Simulation summary

Compound	System	Theory	Remark	Result
an O vacancy with added H near the interface of amorphous SiO2 on amorphous InGaZnO4 (model 2)	6.4 Å into the amorphous InGaZnO4 from interface 2	HSE06	one site in one model; one charge is only metastable; the glass itself may hold the carrier; the passivant doesn't stay bonded at the defect; includes a wider rearrangement of the stack; this method missed its lab check	ε(+3/+1) − E_VBM, a-InGaZnO4 3.13 eV
an O vacancy near the interface of amorphous Al2O3 on amorphous InGaZnO4	5.1 Å into the amorphous Al2O3 from interface 1	HSE06	one site in one model; one charge is only metastable; a nearby site is lower; a lower state of another sort isn't counted; a lower structure may be missing; this method missed its lab check	ε(+2/+1) − E_VBM, a-InGaZnO4 3.60 eV; ε(+2/0) − E_VBM, a-InGaZnO4 3.46 eV